[DD-r²SCAN] rutile tin dioxide (space group P42/mnm, tetragonal), Ru_Sn center, energetically preferred configuration in each charge state (remark: not checked against measurements): (+/0) defect level above the top of the valence band = 1.93 eV, rate of change with pressure of ET − EV for the (+1/0) level = 6 meV/GPa, pressure coefficient of the energy separation from the (+1/0) level up to the CBM = 48 meV/GPa
[r²SCAN] monoclinic zirconia (space group P21/c, monoclinic), nearest-neighbor N_O–V_O pair, charge +1, on the O site with 3 Zr at 2.05 to 2.16 Å and the O site with 4 Zr at 2.15 to 2.27 Å, atom: O with 4 Zr at 2.04 to 2.32 Å, 4.1 Å from the defect: ground-state Bader charge of O = -1.33 e, Δq_Bader(O) relative to the pristine bulk = 0.03 e
[r²SCAN] wurtzite Ga0.75Sc0.25N alloyed with Al at 8.33% of the cation sites, cell and ions relaxed to zero stress, one Ga32Sc12Al4N48 SQS cell, single ferroelectric domain (remark: the same calculation in r2SCAN+rVV10 missed its lab check): piezoelectric charge constant d33 = 8.7 pm/V, piezoelectric charge constant d31 = -3.5 pm/V, piezoelectric charge constant d15 = -3.0 pm/V, clamped-film piezoelectric coefficient d33,f along c = 5.66 pm/V
[r²SCAN+rVV10] one Ir atom on free-standing monolayer 1T-PtSe2 with one Se vacancy in the upper face, where it lands from below (remark: this method missed its lab check): atom height above the monolayer mid-plane = -2.84 Å